Computed values

Task: estimate the DFT-r2SCAN result for PrZn2Al2 [I4/mmm, tetragonal].
Answer: unscreened intraband plasma energy 4.89 eV, lowest principal unscreened plasma frequency 3.83 eV, lowest plasmon energy 13.60 eV, solar absorptance α_s (opaque) 40 %, daylight transmittance of a 10 nm film 19 % and width of the hyperbolic region 0.00 eV

Q: What does DFT-r2SCAN give for ScZnInSn [Pmmm]?
A: The average QTAIM charge of Sc is 1.40 e, the average QTAIM charge of Zn is -0.29 e, the average QTAIM charge of In is -0.36 e and the average QTAIM charge of Sn is -0.75 e.